HSEsol predicts that RbKCl2(110) surface (space group P4/mmm) (film thickness 6.3 Å) has an E_vac − E_VBM of 7.01 eV.
r2SCAN gives Mg replacing Li in LiPd7 (space group Fm-3m) (1 out of 4) (remark: doubtful) a N(E) within ~0.4 eV of EF of 1.088 states/eV per atom.
PBEsol predicts that Hf3ZrO8 (space group P21) has a formation energy of -3.65 eV atom⁻¹.
PBEsol gives a thin (110)-oriented layer of zinc monoxide (ZnO) (~9 Å thick, outermost Zn replaced by Fe) a magnetic moment of 0.67 μ_B/atom.